{"formula": "cubic iridium", "sg": "Fm-3m", "case": "adsorbed atomic C on the (111) surface, unreconstructed, with the B step (close-packed, with a triangular microfacet), on the vicinal (332) surface with terraces 12.5 Å wide, one C per 8.1 Å of step, with C in the terrace's middle, in an fcc hollow, bonded to 3 Ir of the terrace", "xc": "DFT-PBEsol", "remark": "not checked against measurements; on a coarse k-mesh; may be a saddle", "energy above its best site in the terrace's middle [eV]": 0.30}